Computed values

[r²SCAN+rVV10] R-3c AlF3(01-12) on P63mc CdS(11-20): interface separation energy = 0.934 J/m², shortest nearest-neighbor distance across the interface = 2.25 Å, interface dipole Δ = 1.97 eV
[r²SCAN+rVV10 with HSE06 band edges] hexagonal CdS(10-10)/AlAs(111)A heterostructure: Ev(film) - Ev(substrate) = -1.15 eV, Ec(film) - Ec(substrate) = -0.935 eV